A neutral monovacancy in indium (space group No. 166) (27-atom simulation cell) was studied in GGA-PBE, where its mean outward shift of the defect site's first shell of neighbours equals -0.065 Å and its largest shift of a host atom equals 0.142 Å. A neutral Sc-on-Th antisite in ThSc3As4 (space group Pm-3m) (32-atom cell) was studied in r²SCAN, where its mean outward shift of the defect site's first shell of neighbours equals -0.097 Å and its largest shift of a host atom equals 0.097 Å. Within r²SCAN, neutral hafnium on the antimony site in HfSb2SrTe2 (space group No. 99) (24-atom simulation cell) is found to have a mean outward shift of the defect site's first shell of neighbours of 0.045 Å and a largest shift of a host atom of 0.555 Å. Neutral germanium on the silicon site (site 3 of 4) in ordered Sn0.5Ge0.5Si2N4 (space group No. 6) (28-atom simulation cell) was studied in GGA-PBEsol, where its mean outward shift of the defect site's first shell of neighbours equals 0.081 Å and its largest shift of a host atom equals 0.106 Å. Within PBE+D3(BJ), neutral platinum on the titanium site in PtS4Ti (space group No. 164) (24-atom simulation cell) is found to have a mean outward shift of the defect site's first shell of neighbours of -0.008 Å and a largest shift of a host atom of 0.206 Å. A neutral vacant lithium site in BaGeLi2S4 (space group No. 121) (32-atom simulation cell) was studied in r²SCAN, where its mean outward shift of the defect site's first shell of neighbours equals 0.084 Å and its largest shift of a host atom equals 0.091 Å. Within GGA-PBEsol, a neutral vacant lithium site in ordered Na0.5Li0.5Ta0.5Nb0.5O3 (space group No. 146) (40-atom simulation cell) is found to have a mean outward shift of the defect site's first shell of neighbours of 0.091 Å and a largest shift of a host atom of 0.140 Å. A neutral vacant oxygen site in rock-salt zinc(II) oxide (32-atom simulation cell) was studied in r²SCAN, where its mean outward shift of the defect site's first shell of neighbours equals -0.067 Å and its largest shift of a host atom equals 0.067 Å. A neutral In-on-Sc antisite (site 1 of 2) in Sc2InAlO6 (space group R3) (40-atom cell) was studied in GGA-PBEsol, where its mean outward shift of the defect site's first shell of neighbours equals 0.046 Å and its largest shift of a host atom equals 0.064 Å. Within GGA-PBE, a neutral vacant tin site (site 5 of 5) in Si7Sn5 (space group No. 156) (36-atom simulation cell) is found to have a mean outward shift of the defect site's first shell of neighbours of -0.480 Å and a largest shift of a host atom of 0.635 Å. Within GGA-PBEsol, neutral phosphorus on the arsenic site in Al6As2P3Sb (space group No. 5) (36-atom simulation cell) is found to have a mean outward shift of the defect site's first shell of neighbours of -0.065 Å and a largest shift of a host atom of 0.068 Å. A neutral vacant carbon site in dititanium carbide (space group No. 227) (24-atom simulation cell) was studied in GGA-PBE, where its mean outward shift of the defect site's first shell of neighbours equals 0.021 Å and its largest shift of a host atom equals 0.048 Å. Within r²SCAN, neutral selenium on the sulfur site (site 1 of 2) in ordered CdS0.4Se0.2Te0.4 (space group No. 8) (30-atom simulation cell) is found to have a mean outward shift of the defect site's first shell of neighbours of 0.083 Å and a largest shift of a host atom of 0.091 Å. Within r²SCAN, a neutral vacant copper site (4-fold site) in Ba2Cu3LuO6 (space group No. 123) (48-atom simulation cell) is found to have a mean outward shift of the defect site's first shell of neighbours of 0.100 Å and a largest shift of a host atom of 0.133 Å. A neutral vacant iridium site in rutile-type iridium dioxide (24-atom simulation cell) was studied in GGA-PBEsol, where its mean outward shift of the defect site's first shell of neighbours equals 0.097 Å and its largest shift of a host atom equals 0.134 Å. A neutral N vacancy in VTiCN (space group R3m) (28-atom cell) was studied in GGA-PBEsol, where its mean outward shift of the defect site's first shell of neighbours equals 0.093 Å and its largest shift of a host atom equals 0.120 Å. Within DFT-LDA, a neutral V vacancy in Ag2GaVTe4 (space group I-4) (32-atom cell) is found to have a mean outward shift of the defect site's first shell of neighbours of -0.286 Å and a largest shift of a host atom of 0.289 Å. Within GGA-PBEsol, a neutral vacant hafnium site in scheelite-type hafnium germanate (24-atom simulation cell) is found to have a mean outward shift of the defect site's first shell of neighbours of 0.205 Å and a largest shift of a host atom of 0.494 Å. Within r²SCAN, a neutral vacant nitrogen site in N3NbTa2 (space group No. 155) (24-atom simulation cell) is found to have a mean outward shift of the defect site's first shell of neighbours of 0.012 Å and a largest shift of a host atom of 0.023 Å. Within r²SCAN, a neutral vacant oxygen site (site 6 of 6) in GeO6SiSn (space group No. 1) (27-atom simulation cell) (remark: doubtful: the result may have an error that comes from the set-up or the analysis) is found to have a mean outward shift of the defect site's first shell of neighbours of -0.188 Å. Within rev-vdW-DF2, neutral nickel on the sulfur site (next to 3 Ni) in NiPtS2 (space group No. 160) (28-atom simulation cell) is found to have a mean outward shift of the defect site's first shell of neighbours of -0.143 Å and a largest shift of a host atom of 0.206 Å. Neutral aluminum on the scandium site (site 2 of 2) in ordered Sc0.75Al0.25N (space group No. 47) (+0.75% equibiaxial strain in (100) ∥ cubic {110}, supercell size: 32 atoms) was studied in GGA-PBEsol, where its mean outward shift of the defect site's first shell of neighbours equals -0.064 Å and its largest shift of a host atom equals 0.081 Å. Within GGA-PBEsol, a neutral Sn vacancy (site 2 of 2) in Sn3SiO8 (space group Immm) (36-atom cell) is found to have a mean outward shift of the defect site's first shell of neighbours of 0.058 Å and a largest shift of a host atom of 0.183 Å. Within rev-vdW-DF2, a neutral Mo vacancy in WMoTe4 (space group P-6m2) (24-atom cell) is found to have a mean outward shift of the defect site's first shell of neighbours of -0.069 Å and a largest shift of a host atom of 0.083 Å.